DFT results

With optB88-vdW//rev-vdW-DF2, we obtain for Mo(N(CH₃)₂)4* → Mo(N(CH₃)₂)3* + N(CH₃)₂* on O-precovered Mo(321) (13.2 O nm⁻²) (1.67 nm² cell) (remark: the same calculation in rev-vdW-DF2 missed its lab check on clean surfaces' barriers; the layer has a lower arrangement that the search missed) a barrier height from the adsorbed reactant to the transition state of 0.02 eV and a transition-state energy relative to the gas-phase reactant of -4.54 eV.
With r2SCAN+rVV10 on rescaled rev-vdW-DF2 geometries, we obtain for Pd-for-Ti substitution at one site 4.2 Å below the TiN(100) surface (remark: the same calculation in rev-vdW-DF2 missed its lab check on pure metals) a substitutional formation energy E_form (Pd supplied by solid palladium, Ti removed to solid titanium) of 6.28 eV.
With rev-vdW-DF2, we obtain for an ordered monolayer of the thiol C11H24OS (R-SH → RS* + ½ H2, R = 11-hydroxyundecyl) on adsorbate-free RuAl(110) (remark: not checked against measurements; r2SCAN+rVV10's magnetism here may be an artefact; a small difference, which magnifies errors) a ΔE per added molecule (3.19 → 3.99 molecules/nm², ΔE < 0 favorable) of -3.6 eV and a ΔE per added molecule (3.99 → 5.32 molecules/nm², ΔE < 0 favorable) of -2.7 eV.
Calculations on the third transition state in the aqueous cleavage of the Si-N bond of SiF2-NH in the ring SiF2NH(SiH2NH) (a cluster model of silicon nitride) by H3PO4 (3 further explicit waters, etchant at 1 mol/L, associative path; at this point: H transfer) with B3LYP-D4/C-PCM yield a Si–N distance to the leaving group of 2.105 Å and a magnitude of the imaginary frequency ν‡ of 830 1/cm.
Calculations on an N atom (bonded to 3 C; one of 2 alike) of intact adsorbed 1,3-dimethylimidazol-2-ylidene on hydroxylated monoclinic ZrO2(-111), with 4.5 bridging OH per nm² (coverage 0.75 per nm²) with r2SCAN ΔSCF on r2SCAN+rVV10 geometries (remark: its lab check passed, but had no case like this; a bond of the surface opens) yield a N 1s core ionization energy (relative to the vacuum level of the surface with no adsorbate, calibrated using one experimental peak) of 405.81 eV.
With optB86b-vdW on r2SCAN geometries, we obtain for the point defect Fe_{Ta} in Si2 Ta1 in P6₂22, no. 180 a Fe magnetic moment of 0 μ_B.
Calculations on F segregant at the Σ11 (332)[11̄0] STGB in fcc Cu (substituting for Cu 1.6 Å from the boundary plane, one solute atom per 1.20 nm²) with r²SCAN (remark: this method missed its lab check) yield an E_seg relative to a substitutional site in bulk Cu (negative if bound) of -0.56 eV.
With PBE0-D3(BJ)/SMD//B3LYP-D4 with no outer waters, we obtain for the aqueous conversion of [Fe(C3H4N2)2(H2O)4]²⁺ (octahedral, quintet, ligand bound by 2 ring N, protonated at ring N ×2) to [Fe(C3H4N2)2(H2O)3]²⁺ (trigonal bipyramidal, quintet, ligand bound by 2 ring N, protonated at ring N ×2) (balanced by liquid water; ligand, in any protonation state: pyrazole) (remark: not checked against measurements) a standard free energy change ΔG° at 25 °C of 1.9 kJ mol⁻¹.
With HSE06 ΔSCF on r2SCAN geometries, we obtain for an In atom (neighbours O at 2.06, 2.08, 2.10, 2.16 and 2.32 Å; nearest metal In at 3.22 Å) in amorphous InGaO_x (In/Ga = 3/1) (defect-free, quenched sample 6) (remark: not checked against measurements; a learned potential made the glass) an In 3d core-level shift (CLS) from the mean In binding energy in the pristine film of -0.22 eV.
Calculations on the reaction Hf* + 4 F* + 3 SiH4(g) → Hf vacancy + HfH3F(g) + 3 SiH3F(g) at a top Hf atom (originally bonded to 6 F) on HfOF₂ in amorphous form (1.39 nm² cell) with rev-vdW-DF2//r2SCAN+rVV10 (remark: r2SCAN+rVV10 missed its lab check on which materials etch; one site of one small amorphous model) yield a total reaction energy per atom removed of 5.78 eV.
With LC-ωPBE-D3(BJ)/SMD//B3LYP-D4, we obtain for rupture of the silicon–carbon bond of the low-k organosilicate model compound Si(OSiH₃)(OH)₂-CH₃ by H₃PO₄ in an aqueous medium (3 further explicit waters, etchant at 1 mol/L, direct path with no adduct) (remark: this method missed its lab check) a Gibbs free energy of the reactant complex relative to the separated reactants at 25 °C of 13.6 kJ mol⁻¹, a relative Gibbs energy of the TS referenced to separated reactants (Si–O bond forms, Si–C bond breaks, 3 H transfers, 25 °C) of 179.0 kJ mol⁻¹ and a free energy of the product complex with respect to the isolated reactants at 25 °C of -75.1 kJ mol⁻¹.
Calculations on RhH(CO)₄ adsorbed on Rh(111) already carrying 9.9 H adatoms per square nanometre (1.01 nm² cell) with r2SCAN+rVV10//rev-vdW-DF2 (remark: the same calculation in rev-vdW-DF2 missed its lab check on clean surfaces; an adsorbed state may be short-lived; it may split as it lands; a bond is so stretched that an adsorbate may be little more than its pieces; the slab's lower magnetic state isn't used) yield an adsorption energy penalty vs. the clean surface (positive = weaker binding) of 0.42 eV.